A C atom (bonded to 3 H and C) of intact adsorbed HexSH on hydroxylated m-HfO2(-111) with terminal and bridging OH coverages of 2.3 and 2.3 nm⁻² (coverage 0.76 per nm²) was studied in PBEsol ΔSCF on r²SCAN+rVV10 geometries (remark: its lab check passed, but had no case like this), where its BE(C 1s) relative to E_vac of the surface prior to adsorption (single-line experimental calibration) equals 289.63 eV. Within HSE06 ΔSCF on r²SCAN+rVV10 geometries, a C atom (in a molecule with no bond to the surface; bonded to 2 H, O and C; one of 4 alike) of intact adsorbed Si(OEt)4 on amorphous SiO2 with 4.1 OH groups/nm² (coverage 0.69 per nm²) (remark: its lab check passed, but had no case like this; one small patch, and a learned potential made the glass; the surface is metastable, as it has a lower form) is found to have a BE(C 1s) relative to E_vac of the surface prior to adsorption (single-line experimental calibration) of 292.26 eV. A C atom (bonded to 3 H and N; one of 2 alike) of intact adsorbed SiMe3(NMe2) on adsorbate-free Mo (110) facet (coverage 0.89 per nm²) was studied in r²SCAN ΔSCF on r²SCAN+rVV10 geometries (remark: its lab check passed, but had no case like this; at best metastable, as a reacted form is lower), where its C 1s binding energy (referenced to the Fermi level, calibrated to one measured line) equals 285.88 eV. A C atom (bonded to 3 H and N; one of 6 alike) of intact adsorbed Al(NMe2)3 on p(2×2) asymmetric-dimer reconstruction of clean Si(100) (coverage 0.85 per nm²) was studied in PBEsol ΔSCF on r²SCAN+rVV10 geometries (remark: its lab check passed, but had no case like this), where its BE(C 1s) relative to E_vac of the surface prior to adsorption (single-line experimental calibration) equals 290.75 eV.